First-principles data

Q: What does HSE06 give for a neutral vacancy on the palladium sublattice (next to 12 Pd) in Pd7Cu (Fm-3m, #225) (supercell of 32 atoms) (remark: doubtful)?
A: The N(E) within ~0.4 eV of E_F is 0.900 states/eV per atom.

Q: What does rSCAN give for MgCdZnSe3 (P3m1, #156)?
A: The reciprocal of the direction-averaged inverse hole effective mass is 0.371 mₑ.

Task: estimate the HSE06 result for ScBiO3 (Pnma).
Answer: computed electronic band gap 4.08 eV

Q: What does r²SCAN+rVV10 give for a neutral platinum interstitial in HfNbPtS6 (P3m1, #156) (36-atom cell, chemical potentials of the pure elements)?
A: The defect formation energy is 0.75 eV.

Q: What does r2SCAN give for the RuPdZnGa (110) surface (F-43m, #216) (t_film = 4.2 Å)?
A: The E_vac − E_F is 4.67 eV.

Task: estimate the LDA result for the Y2RhAl4Ge2 (101) surface (I4/mmm, #139) (t_film = 8.1 Å) (remark: doubtful: it includes the strain energy of another functional's geometry).
Answer: specific surface energy 1.57 J m-2

Task: estimate the r2SCAN result for Ge substituting for Al in Pt7Al (Fm-3m) (1 in 4).
Answer: a-axis lattice constant 7.848 Å, average of the 12 shortest interatomic distances from the doping site 2.805 Å and per-atom volume change ΔV/V_0 0.380 %

Task: estimate the PET-OMAD-S (machine-learned potential) result for the (010) surface of Cu2CdSiSSe3 (Cm) (4.0 Å film).
Answer: specific surface energy 0.46 J m-2

Task: estimate the PBEsol result for a neutral platinum antisite on the rhodium site in Mg3RhPt2In3 (P31m, #157) (supercell of 54 atoms).
Answer: mean radial displacement of the defect's first coordination shell (positive outward) 0.021 Å and maximum host-atom displacement 0.036 Å

Task: estimate the HSEsol result for Sr2Pd2In3 (C2/m, #12).
Answer: computed electronic band gap 0.00 eV

Q: What does r²SCAN+D3(BJ) give for K2NaSbCl6 (R3, #146)?
A: The computed maximum gap around the Fermi energy is 3.666 eV and the computed occupied-unoccupied gap is 3.666 eV.

Task: estimate the HSE06 result for a neutral vacancy on the gallium sublattice (site 4 of 7) in Ga7NP2As4 (P1, #1) (supercell of 28 atoms) (remark: doubtful: the cells may differ in a second way, such as a distortion that only some of them made, so their differences needn't come from the stated change).
Answer: computed maximum gap around the Fermi energy 0.798 eV

Task: estimate the r2SCAN result for the LaAu2ZnGa2 (11-20) surface (P-3m1, #164) (t_film = 8.7 Å).
Answer: N(E) within ~0.2 eV of E_F 0.597 states/eV per atom

Q: What does r2SCAN give for a substitutional arsenic impurity at the sulfur site in MgZn3S4 (P-43m, #215) (sublattice concentration 1/16)?
A: The a-axis lattice constant is 5.480 Å, the average of the 4 shortest interatomic distances from the doping site is 2.472 Å and the per-atom volume change ΔV/V_0 is 1.224 %.

Q: What does PBEsol give for Ga2Al5PAs6 (Cm, #8)?
A: The a-axis lattice constant is 28.48 Å, the length of lattice vector b is 3.992 Å and the c is 5.633 Å.

Q: What does TASK give for U2PN2 (P-3m1)?
A: The N(E) within ~0.2 eV of E_F is 1.113 states/eV per atom, the spin polarization around the Fermi energy is 99.99 % and the largest local spin magnetic moment μ_spin is 1.580 μ_B.
In the lab, it shows an ordered moment of 1.7 μB (for U, 4.2 K).